Calculated properties

* bare Si(100) slab with p(2×2) dimer buckling, Si atom (in ClSi; bonded to Cl, and to 3 Si of the surface) of reacted SiCl2 (split into ClSi (on Si) and Cl (on Si)), adsorption density 0.85 nm⁻²: r2SCAN ΔSCF on r2SCAN+rVV10 geometries (remark: its lab check passed, but had no case like this; other products may be lower) BE(Si 2p3/2) relative to E_vac of the surface prior to adsorption (single-line experimental calibration) 105.56 eV, silicon 2p3/2 core-electron binding energy shift (ΔCEBE) from the same level in the substrate 1.31 eV, Si 2p3/2 CLS in the initial-state approximation, relative to the substrate peak 1.32 eV, Si 2p3/2 XPS shift due to final-state effects, measured from the substrate's own peak -0.01 eV
* Cl at the Rh(111)/TiN(111) coincidence interface with N-terminated TiN, Γ = 1/1.00 atoms/nm², 16:13 interface supercell, twisted by 13.9°, TiN lattice strained -0.4% and -0.4%: r2SCAN (remark: this method missed its lab check; an idealized interface, with no sites tried inside the TiN; the host has moments that may be an artifact) Rice-Wang embrittlement energy per solute atom, signed negative for embrittlers and positive for cohesion enhancers, solute ending up on the TiN fracture surface -3.25 eV, change in Griffith work of interfacial separation due to the solute, per unit area, solute on the TiN free surface after cleavage -0.52 J/m^2
* bilayer of α-In2Se3-type Ga2S3 (fourfold side down) in AbBcA AbBcA stacking, registry given bottom first, anions in caps: rev-vdW-DF2 (remark: not checked against measurements) Δφ (electrostatic potential in vacuum, above minus below) -2779.6 mV
* methylated amorphous SiO2 with 2.8 Si-CH3/nm² and 1.4 OH/nm² (model of SiOCH), reaction OH* + PhCOOH → C7H5O2* + H2O (PhCOOH = benzoic acid), in-plane cell area 1.45 nm²: ωB97M-V//r2SCAN+rVV10 (remark: r2SCAN+rVV10 missed its lab check on barriers; one patch of a glass that a learned potential made; the slab may have a lower form) ΔE‡ (from the adsorbed state) 1.02 eV, transition-state energy relative to the separated reactants 0.10 eV
* bare TiN(100) surface, reaction RuCp2 → C10H9Ru* + H* (by C-H scission, with the H going to the surface's N; RuCp2 = bis(cyclopentadienyl)ruthenium) at a full inhibitor layer of butanal (bound by butanal → C4H7O* + ½ H2; 5.6 per nm²), less one molecule per cell,, in-plane cell area 1.78 nm²: rev-vdW-DF2//r2SCAN+rVV10 (remark: not checked against measurements; a spectator ligand has slipped on or left its metal; an unconfirmed saddle) transition-state energy relative to the separated reactants 2.91 eV, ΔE‡ (from the adsorbed state) 3.39 eV, increase in TS energy caused by the inhibitor, relative to the uninhibited surface, each at its best site 2.49 eV
* gas-phase ion-pair formation e⁻ + Zn(CH2tBu)Cl → ZnCl⁻ + CH2tBu⁺ (rearranged) + e⁻: PBE0-D3(BJ)//ωB97X-D3(BJ) (remark: not checked against measurements) reaction threshold energy from thermochemistry at 0 K 7.33 eV
* amorphous InGaZnO4, O atom (neighbours Ga at 1.80 Å (which has 4 O), Zn at 1.93 Å (4 O), In at 2.15 Å (4 O); 3.04 Å from the defect) at an O vacancy (charge +1; the missing O was bonded to 2 In, 1 Ga and 1 Zn; nearest metals In at 2.0 Å, Zn at 2.2 Å, Ga at 2.3 Å, In at 2.8 Å and Zn at 3.2 Å): LAK on r2SCAN geometries (remark: a learned potential made the glass; it may ionize in a larger cell; this form is never the stable one in HSE06) local s spin magnetization inside the PAW sphere 0.008 electrons, on-site p spin magnetisation within the PAW radius 0.054 electrons
* gas-phase dissociation TaCl4(NMe2) → TaCl4 + NMe2: B2GP-PLYP-D3(BJ)//ωB97X-D3(BJ) (remark: not checked against measurements) bond dissociation energy at 0 K 3.46 eV
* the reaction cyclo[C(CH2CH3)(SiI2)CHCHCHCH]* → cyclo[C(CH2CH3)(SiI)CHCHCHCH]* + I* on Ni/Si-terminated NiSi(111): optB88-vdW//rev-vdW-DF2 (remark: not checked against measurements) ΔE of reaction with adsorbates at infinite separation -0.41 eV
* the gas-phase reaction AlH2(OSiMe3) → AlH + SiMe3(OH): PBE0-D3(BJ) magnitude of the imaginary vibrational frequency at the first-order saddle point 1561 cm⁻¹, dTS(Al-H), breaking bond 1.710 Å, dTS(Al-O), breaking bond 1.839 Å, RTS(O-H) for bond formation 1.288 Å
* parallel-stacked bilayer BN (Ab Bc registry), out-of-plane pressure of 2 GPa, stacking labeled bottom to top, anions in uppercase: LDA (remark: not checked against measurements) distance from the top atomic plane of the lower layer to the bottom atomic plane of the upper layer 3.066 Å, Δφ (electrostatic potential in vacuum, above minus below) 220.6 mV, interlayer shear mode frequency in the rigid-layer approximation 47.3 cm⁻¹, interlayer breathing mode of rigid layers 112.5 cm⁻¹, ⟨φ⟩_top − ⟨φ⟩_bottom (layer averages of the electrostatic potential at the atoms) 214.4 mV
* the gas-phase ion-pair formation e⁻ + InMe3(py) → InMe2(py)⁺ + CH3⁻ + e⁻, py: pyridine: B2GP-PLYP-D3(BJ)//ωB97X-D3(BJ) (remark: not checked against measurements) reaction threshold energy from thermochemistry at 0 K 7.48 eV
* Ag (Fm-3m), Si migration by the vacancy mechanism, path: the lowest for long-range travel, on Ag's site, paired with a vacancy of Ag: PBEsol (remark: a rival form or path lies close; this method missed its lab check) diffusion barrier at -1.5% volume change under isotropic (hydrostatic) strain 0.494 eV, diffusion barrier at +1.5% volume change under isotropic (hydrostatic) strain 0.433 eV, activation energy for migration in the most favorable orientation, (111) biaxial strain of -2% 0.492 eV, activation energy for migration in the most favorable orientation, (111) biaxial strain of +2% 0.418 eV, migration energy at -1% strain under uniaxial stress along [100], most favorable orientation 0.464 eV, migration energy at +1% strain under uniaxial stress along [100], most favorable orientation 0.441 eV
* gaseous TaO(OH), name: hydroxooxotantalum: r2SCAN-D4//ωB97X-D3(BJ) ΔE_elec(triplet − singlet) 0.21 eV
* initially bare Cu(111), after adding 9.1 Cl per nm², one impact of a neutral 25 eV Ar atom, incident along the normal, on a line that passes 0.30 Å from Cu 0.5 Å below the top and 1.30 Å from Cu 2.5 Å below the top, slab at 0 K, at the moment of the greatest force on the projectile: RPBE on r2SCAN geometries (remark: not checked against measurements; one trajectory, not a mean) potential energy relative to the slab at rest and the projectile at infinity 17.40 eV
* O-vacancy defect near the interface of an amorphous SiO2 film on amorphous InGaZnO4, 1.2 Å into the amorphous InGaZnO4 from interface 2, total charge +1, reaction: H in the O vacancy → the vacancy + H on a nearby anion: HSE06 (remark: one path at one site in one model; the products have a lower arrangement; not checked against measurements) reverse activation energy 0.93 eV, reaction energy 0.01 eV